{"compound": "cubic Lu3Sb5O12", "space_group": "I-43m", "system": "same cell size and shape as Eu3Sb5O12", "method": "DFT (PBEsol)", "nearest-neighbor distance averaged over all atoms [Å]": 2.037, "mean Lu-site bond distance (CN = 4) [Å]": 2.218}
{"compound": "monoclinic ordered Zr0.5Hf0.5Si", "space_group": "P21/m", "system": "same cell size and shape as ZrTiSi2", "method": "DFT (PBEsol)", "nearest-neighbor distance averaged over all atoms [Å]": 2.522, "mean Hf-site bond distance (CN = 7) [Å]": 2.688}
{"compound": "In3Al2GaSe6", "system": "sheet, +2.25% biaxial strain in its plane", "method": "DFT (PBEsol)", "nearest-neighbor distance averaged over all atoms [Å]": 2.564, "thickness d from the bottommost to the topmost atom [Å]": 5.035, "minimum first-shell coordination distance d_min of Ga [Å]": 2.560, "longest center-to-vertex distance in the Ga coordination polyhedron [Å]": 2.630}
{"compound": "trigonal ordered Ga0.25In0.75N", "space_group": "P3m1", "system": "+3.6% shear, axes [11-20] and [0001]", "method": "DFT (PBEsol)", "nearest-neighbor distance averaged over all atoms [Å]": 2.070, "minimum first-shell coordination distance d_min of N [Å]": 1.928, "longest center-to-vertex distance in the N coordination polyhedron [Å]": 2.178}